We ran Stillinger-Weber (force field) on Zn3S2Se (space group Imm2) (-1% biaxial strain in the (010) plane) and found that its energy relative to the unstrained cell is 1.770 meV/atom and its mean in-plane stress, positive in tension is -1.404 GPa.
When Ga4As3P (space group Cm) (-1% biaxial strain in the (001) plane) is calculated with PET-MAD-S 1.6 (machine-learned potential), the energy relative to the unstrained cell is 1.947 meV/atom and the mean in-plane stress, positive in tension is -1.394 GPa.
When LaYAl2O6 (space group I-42m) (-1.5% biaxial strain in the (001) plane, other dimensions held) is calculated with SevenNet-0 (machine-learned potential), the energy relative to the unstrained cell is 6.326 meV/atom and the mean in-plane stress, positive in tension is -6.533 GPa.
We ran DFT (PBEsol) on Ga2PAs (space group P3m1) (+1.6% biaxial strain in the (0001) plane) and found that its energy relative to the unstrained cell is 5.652 meV/atom and its mean in-plane stress, positive in tension is 2.736 GPa.
When CoNiAs2 (space group P-3m1) (-2.4% uniaxial strain along [11-20]) is calculated with PET-MAD-S 1.6 (machine-learned potential), the energy relative to the unstrained cell is 4.086 meV/atom and the uniaxial stress, positive in tension is -3.790 GPa.
We ran MACE-MPA-0 (machine-learned potential) on Sr3Ru2SnO9 (space group P4/mmm) (+1% biaxial strain in the (110) plane) and found that its energy relative to the unstrained cell is 2.069 meV/atom and its mean in-plane stress, positive in tension is 2.509 GPa.
When Co2GeSi (space group P21) (+1.5% shear strain between [001] and [010]) is calculated with PET-OMat-S (machine-learned potential), the energy relative to the unstrained cell is 0.826 meV/atom and the shear stress is 1.499 GPa.
We ran rev-vdW-DF2 on PtPdSe4 (space group P21/c) (-1% biaxial strain in the (001) plane) and found that its energy relative to the unstrained cell is 1.717 meV/atom and its mean in-plane stress, positive in tension is -1.204 GPa.
When Pb5S3Se2 (space group R-3m) (+4.5% biaxial strain in the (0001) plane, other dimensions held) is calculated with DFT (PBEsol), the energy relative to the unstrained cell is 38.77 meV/atom and the mean in-plane stress, positive in tension is 4.760 GPa.
We ran r2SCAN+SOC on a two-dimensional structure of WSSe (+2% biaxial strain in its plane) and found that its energy relative to the unstrained cell is 12.36 meV/atom and its mean in-plane stress, positive in tension is 3.194 N/m.
We ran rigid-ion Morse (force field) on MgCoGeO4 (space group Imma) (+0.5% biaxial strain in the (010) plane) and found that its energy relative to the unstrained cell is 0.478 meV/atom and its mean in-plane stress, positive in tension is 1.457 GPa.
When Ba2ZrTiO6 (space group P4/mmm) (+2.4% biaxial strain in the (001) plane) is calculated with rigid-ion Morse (force field), the energy relative to the unstrained cell is 15.25 meV/atom and the mean in-plane stress, positive in tension is 7.019 GPa.
We ran PET-OMat-S (machine-learned potential) on NbCrN2 (space group P4/mmm) (+1.5% uniaxial strain along [100]) and found that its energy relative to the unstrained cell is 1.847 meV/atom and its uniaxial stress, positive in tension is 3.744 GPa.
When HfTi3C3N (space group R3m) (-1.5% biaxial strain in the (0001) plane) is calculated with PET-OMat-S (machine-learned potential), the energy relative to the unstrained cell is 7.943 meV/atom and the mean in-plane stress, positive in tension is -8.035 GPa.
When rock-salt LaP (space group Fm-3m) (-2.4% biaxial strain in the (001) plane) is calculated with DFT (PBEsol), the energy relative to the unstrained cell is 20.45 meV/atom and the mean in-plane stress, positive in tension is -5.401 GPa.
We ran PW91 on a two-dimensional structure of CdF2 (cadmium difluoride) (+2% biaxial strain in its plane) and found that its energy relative to the unstrained cell is 5.824 meV/atom and its mean in-plane stress, positive in tension is 1.220 N/m.
When α-sodium aluminum dioxide (+1% uniaxial strain along [1-100]) is calculated with r2SCAN meta-GGA, the energy relative to the unstrained cell is 0.924 meV/atom and the uniaxial stress, positive in tension is 3.129 GPa.
When zinc-blende indium mononitride (-4.5% biaxial strain in the (001) plane, other dimensions held) is calculated with GFN1-xTB (tight binding), the energy relative to the unstrained cell is 42.01 meV/atom and the mean in-plane stress, positive in tension is -9.529 GPa.
When SiO2 (silicon(IV) oxide) (space group Fd-3m) (+2.4% uniaxial strain along [111], other dimensions held) is calculated with non-SCC DFTB (tight binding), the energy relative to the unstrained cell is 7.826 meV/atom and the uniaxial stress, positive in tension is 6.364 GPa.
We ran PET-OMat-S (machine-learned potential) on D022 NbPd3 (space group I4/mmm) (+1.6% biaxial strain in the (100) plane) and found that its energy relative to the unstrained cell is 5.045 meV/atom and its mean in-plane stress, positive in tension is 3.248 GPa.
When IrRhAl2 (space group P4/mmm) (-1% biaxial strain in the (001) plane) is calculated with PET-OMat-S (machine-learned potential), the energy relative to the unstrained cell is 2.475 meV/atom and the mean in-plane stress, positive in tension is -2.826 GPa.
We ran PET-MAD-S 1.6 (machine-learned potential) on Zn2SeTe (space group P3m1) (-0.5% biaxial strain in the (11-20) plane) and found that its energy relative to the unstrained cell is 0.367 meV/atom and its mean in-plane stress, positive in tension is -0.486 GPa.
When GeSi3 (space group R3m) (+1.5% biaxial strain in the (0001) plane) is calculated with SevenNet-l3i5 (machine-learned potential), the energy relative to the unstrained cell is 5.021 meV/atom and the mean in-plane stress, positive in tension is 2.483 GPa.
When Na4AgCl5 (space group Immm) (-1.5% uniaxial strain along [010], other dimensions held) is calculated with PET-OMat-S (machine-learned potential), the energy relative to the unstrained cell is 0.816 meV/atom and the uniaxial stress, positive in tension is -0.790 GPa.